Simulation summary

Ge(100)-2×1 saturated with one OH and one H per dimer (OH groups aligned on one side of the row), band of the symmetric Mo-O stretch of O bonded to Mo (one mode per cell) at the reacting site after the step O-H* + MoO2Cl2 → O-MoO2Cl* + HCl, 1.3 nm² cell / GGA-PBEsol (remark: the product may have lower forms) / bond length averaged over the stretching bonds 1.696 Å
a-InGaZnO (In:Ga:Zn = 1:1:4), O atom (bonded to 2 In and 2 Zn; 3.32 Å from the defect) at interstitial H (charge -1; as H on metal; nearest metals Zn at 1.7 Å, Zn at 1.8 Å, Zn at 2.2 Å, Zn at 2.7 Å and Zn at 2.9 Å) / HSE06 on r²SCAN geometries (remark: such values missed their lab check; a learned potential made the glass; usually not the lowest form at this charge) / electric quadrupole coupling constant C_Q of the O-17 nucleus 2.00 MHz
gaseous SiH2(NMe3) / PBE0-D3(BJ) / interatomic distance between the central silicon atom and the hydrogen atom of the ligand 1.530 Å / interatomic distance between the central silicon atom and the nitrogen atom of the ligand 2.022 Å / intrinsic atomic orbital partial charge on the central silicon -0.01 e / net Bader charge on the Si center 1.37 e
hydrogen-terminated silicon (100)-(2×1) with one hydrogen atom at each end of every dimer, band of the bend of SiH bonded to three Si (2 modes per cell) at the reacting site after the step Si-H* + HfBr4 → Si-HfBr3* + HBr, 1.2 nm² cell / rev-vdW-DF2 (remark: not checked against measurements; the product may have lower forms) / out-of-plane IR intensity per cell 0.3 km/mol
pristine NiAl(110), surface Ni atom (bonded to 6 Al and 4 Ni, and to Ti of the adsorbate; 0.1 Å below the adsorbate-free surface's top heavy atom; one of 2 alike) beside intact adsorbed Ti(NMe2)4, coverage 1.08 per nm² / PBEsol ΔSCF on r²SCAN+rVV10 geometries (remark: its lab check passed, but had no case like this) / binding energy E_b of the nickel 2p3/2 level with respect to the Fermi energy after calibration to one experimental line 852.64 eV / Ni 2p3/2 binding energy shift relative to the substrate peak -0.23 eV
amorphous InGaZnO4 (cooled at 3 K/ps), Zn atom (with a share of the trapped electrons; neighbours O at 2.08, 2.09 and 2.12 Å; nearest metal Ga at 2.38 Å; 4.52 Å from the defect) at interstitial H (charge -1; as a hydroxyl; nearest metals Zn at 2.5 Å, Ga at 2.7 Å, Ga at 2.8 Å, Zn at 2.8 Å and In at 2.9 Å) / LAK on r²SCAN geometries (remark: such values missed their lab check; a learned potential made the glass; metals trap two of the electrons, and in HSE06 such forms are almost never as stable as charge +1) / electric quadrupole interaction constant C_Q(⁶⁷Zn) -20.4 MHz / electric-field-gradient (EFG) asymmetry η 0.80
amorphous SiO2 with 4.1 OH per nm², reaction Mo(CO)6 → Mo(CO)5* + CO at a full inhibitor layer of pivalic acid (bound by tBuCOOH + OH* → C5H9O2* + H2O; 2.8 per nm²), less one molecule per cell,, 1.45 nm² cell, gas at 10 Pa / transition-state theory on ωB97M-V//r²SCAN+rVV10 (remark: not checked against measurements; one patch of a glass that a learned potential made; the slab has a lower form; with estimated vibrations) / log10(net TOF / s⁻¹) at 150 °C, without competing reactions -7.4 / log10(net TOF / s⁻¹) at 250 °C, without competing reactions -5.9 / log10(net TOF / s⁻¹) at 350 °C, without competing reactions -4.8
Al3Sc in Pm-3m, free-standing 0.72 nm thick (110) film, 5 atomic layers, both faces Al-terminated, with 4.2 F atoms/nm² adsorbed in an ordered layer on the top face / r²SCAN / DOS at E_F per conductor atom 0.445 states/(eV atom)
adsorbate-free Mo (110) facet, O atom (bonded to C and Al, and to 2 Mo of the surface) of intact adsorbed AlMe2(OiPr), coverage 0.89 per nm² / r²SCAN ΔSCF on r²SCAN+rVV10 geometries (remark: its lab check passed, but had no case like this; at best metastable, as a reacted form is lower) / binding energy E_b of the oxygen 1s level with respect to the Fermi energy after calibration to one experimental line 532.10 eV
hydrolysis of the In–P bond in the InP cluster model In(OH)2(H2O)-PH2 by H2O in aqueous solution, 3 further explicit waters, in pure water, hydrolysis / LC-ωPBE-D3(BJ)/SMD//B3LYP-D4 (remark: this method missed its lab check; includes the metal's uptake of water; the metal may hold too few waters) / Gibbs free energy of the reactant complex relative to the separated reactants at 25 °C 3.6 kJ mol⁻¹ / free energy of TS1 (H transfer) relative to isolated reactants at 25 °C 71.3 kJ mol⁻¹ / G_rel of the intermediate (bond retained, no new ligand but H₂O on the metal, T = 25 °C, isolated reactants as zero) 23.5 kJ mol⁻¹ / relative free energy of the product complex (PC) at 25 °C, with the sum of the isolated reactants set to zero 23.9 kJ mol⁻¹
a-InGaZnO (In:Ga:Zn = 1:1:2), O atom (neighbours Zn at 1.93 Å (which has 4 O), In at 2.09 Å (6 O), In at 2.22 Å (6 O); 3.24 Å from the defect) at an O vacancy (charge +1; the missing O was bonded to 1 In and 2 Zn; nearest metals Zn at 1.9 Å, In at 2.0 Å, Zn at 2.4 Å, Zn at 2.8 Å and In at 3.4 Å) / HSE06 on r²SCAN geometries (remark: a learned potential made the glass; this form is never the stable one in HSE06) / integrated s spin density within the atom's PAW sphere 0.005 electrons / p-projected spin density integrated over the atomic PAW sphere 0.056 electrons
gaseous RhCl2I / ωB97M-V//ωB97X-D3(BJ) / ground-state spin degeneracy 2S+1 3
4H-SiC in P63mc, interstitial Co, net spin 2 μB at charge +1 and 1 μB at charge 0, in a metastable form at charge +1 / DD-r²SCAN (remark: one charge is never the lowest (negative U); such values missed their lab check) / vertical emission energy for radiative capture of an electron by the defect in charge state +1 1.34 eV / vertical photoionization energy for electron emission from charge state 0 2.25 eV / E_em^vert (h⁺ capture, initial q = 0) 1.26 eV / Franck-Condon photoionization energy for hole release from charge +1 2.17 eV
a free-standing (001) film of 6 cation layers cut from tetragonal (P42/nmc) HfO2, indexed on a 3.6 × 3.6 × 5.2 Å cell, at +3% biaxial strain, bare, held to its symmetry / one-shot HSE06 on r²SCAN+rVV10 orbitals and geometries (remark: not checked against measurements) / energy of the equally strained parent crystal relative to the unstrained bulk monoclinic (P21/c) phase 265.8 meV per cation
bare TiN(100), (benzene)(1,3-cyclohexadiene)ruthenium adsorbed on a full inhibitor layer of acetylacetone (enol) (bound by Hacac → C5H7O2* + ½ H2; 3.4 per nm²), less one molecule per cell,, 1.78 nm² cell / optB88-vdW//r²SCAN+rVV10 (remark: not checked against measurements; its electronic state is in doubt) / E_ads of the molecule (negative = bound) -0.75 eV
rocksalt MgO, germanium-on-magnesium substitution, charge +2, no free-carrier scattering, 1e20 defects/cm³ / PBEsol (partly with r²SCAN force constants) + T-matrix and Boltzmann transport (remark: the same calculation in r2SCAN missed its lab check on dopants that give free carriers) / lattice thermal conductivity at 300 K with defect scattering from the mass difference only 45.7 W/m-K
Ge(SiH3)(OH)2-SiH3 + 2 HF reaction (aqueous, Ge-Si cleavage, SiGe cluster model), 3 further explicit waters, etchant at 1 mol/L, its parts already together, direct path with no adduct / LC-ωPBE-D3(BJ)/SMD//B3LYP-D4 (remark: this method missed its lab check; in ωB97M-V/SMD it lies below a neighboring minimum, so is no barrier from that side) / G_rel of the 2nd TS (2 H transfers, T = 25 °C, zero at isolated reactants) 151.6 kJ mol⁻¹
gas-phase dissociative electron attachment e⁻ + Ga(vinyl)2 → Ga(vinyl)⁻ + C2H3 / B2GP-PLYP-D3(BJ)//ωB97X-D3(BJ) (remark: not checked against measurements) / reaction threshold energy from thermochemistry at 0 K 1.78 eV
dissociative electron ionisation of an isolated TaO2 molecule into TaO⁺, atomic oxygen and 2 outgoing electrons / B2GP-PLYP-D3(BJ)//ωB97X-D3(BJ) (remark: not checked against measurements) / reaction threshold energy from thermochemistry at 0 K 14.75 eV
the gas-phase dissociation Si(NCO)3 → Si(NCO)2 + NCO / PBE0-D3(BJ)//ωB97X-D3(BJ) (remark: not checked against measurements) / bond dissociation energy at 0 K 3.40 eV
W(110) with adsorbed Cr(CO)6 and no other surface species or termination layer, coverage 0.88 per nm², intact / r²SCAN+rVV10 (remark: this method missed its lab check; at best metastable, as a reacted form is lower in r2SCAN+rVV10) / adsorption energy E_ads (negative = exothermic) -5.05 eV
WAlB in Cmcm, (110) top surface, current along [001], single crystal with fully diffuse surfaces / r²SCAN + a Boltzmann size-effect model (remark: not checked against measurements; its bulk resistivity comes from a calculation that missed its lab check) / line resistivity at 295 K (5 nm CD, aspect ratio 1) 65.7 μΩ cm / line resistivity at 295 K (10 nm CD, aspect ratio 1) 44.1 μΩ cm / line resistivity at 295 K (20 nm CD, aspect ratio 1) 32.5 μΩ cm
surface decomposition of HCO* to CH* + O* on the Si termination of Mo3Si(110) / r²SCAN+rVV10//rev-vdW-DF2 (remark: the same calculation in rev-vdW-DF2 missed its lab check) / activation energy from the adsorbed reactant 0.34 eV
dissociation of gaseous Ru(CO)2(PH3) into Ru(CO)(PH3) and CO / ωB97M-V//ωB97X-D3(BJ) (remark: not checked against measurements; unsure, as CCSD(T) disagrees; a ground state's spin is unsure) / bond dissociation energy at 0 K 1.64 eV
the reaction CH3CCHCCH3* → CH3CCHCCH2* + H* on Al/Ir-terminated IrAl(110) / rev-vdW-DF2 (remark: this method missed its lab check) / activation energy from the adsorbed reactant 1.13 eV
a-InGaZnO (In:Ga:Zn = 2:1:1), O atom (bonded to 2 In and 2 Ga at 1.92 to 2.19 Å), defect-free, quenched sample 2 / HSE06 on r²SCAN geometries (remark: such values missed their lab check; a learned potential made the glass) / electric quadrupole coupling constant C_Q of the O-17 nucleus -2.54 MHz
pristine NiSi(010) in the Pnma setting with b as the smallest lattice parameter, Cl atom (bonded to Si of the surface; one of 2 alike) of reacted WCl6 (split into Cl4W (on Ni and Si) and 2 × Cl (on Si)), coverage 0.89 per nm² / RPBE ΔSCF on r²SCAN+rVV10 geometries (remark: its lab check passed, but had no case like this; the thin slab distorts; the surface is metastable, as it has a lower form; other products may be lower) / binding energy E_b of the chlorine 2p3/2 level with respect to the Fermi energy after calibration to one experimental line 198.53 eV
interstitial N in the Σ5 (310)[001] symmetric tilt GB of CaF2-structured NiSi2, one solute atom per 0.92 nm² / r²SCAN (remark: not checked against measurements) / minimum segregation energy over all sites, referenced to an interstitial site in bulk NiSi2 (negative = attractive) -1.81 eV
second transition state in the aqueous oxidation of the Ge-Si bond of Ge(SiH3)(OH)2-SiH3 (a cluster model of SiGe) by HO2⁻, 2 further explicit waters, etchant at 1 mol/L, multistep oxidation; at this point: Si-O forms and Ge-O breaks / B3LYP-D4/C-PCM / Ge-Si bond distance (bond to the leaving group) 2.379 Å / abs(ν_imag) 67 cm⁻¹
cubic GaP, oxygen at an interstitial site, in the lowest form on its migration path / GGA-PBEsol (remark: not checked against measurements) / relaxation volume of the defect with charge 0 12.0 Å³
GaN (wurtzite), Be content 12.5% and Hf content 12.5% of cation sites, stress-free, one quasi-random Ga36Be6Hf6N48 cell / HSE (remark: not checked against measurements) / k_t² 8.5 %
rutile TiO2 with 1 Ba for Ti and 2 Ta for Ti in 8 formula units, lowest arrangement found, stress-free, space group Cm, the ideal rutile cell's axes a ≤ b, single domain at 0 K and fixed strain / GGA-PBEsol (remark: the same calculation in r2SCAN+rVV10 missed its lab check; the rutile cell is probably only metastable; the rutile cell is partly reconstructed; undoped rutile TiO2 comes out much too soft) / c-axis large-signal dielectric constant κ for a ±1 MV/cm field swing 27.9 / field-induced polarization at 1 MV/cm along c (stiffer field polarity) 2.35 μC/cm² / volumetric energy density stored at a c-axis bias of 1 MV/cm of the stiffer polarity 1.17 J/cm³ / polarization change ΔP from 0 to 1 MV/cm along the softer of the ±c directions 2.41 μC/cm² / dielectric energy storage density at 1 MV/cm along the more polarizable of the +c and −c directions 1.21 J/cm³